{"compound": "intermetallic ZrNb3Os", "space_group": "R3m", "method": "PET-OMat-S (machine-learned potential)", "V/N [A^3/atom]": 17.9}
{"compound": "lead strontium rhodium oxide (PbSr2RhO5)", "space_group": "Immm", "method": "DFT (PBEsol)", "V/N [A^3/atom]": 14.4}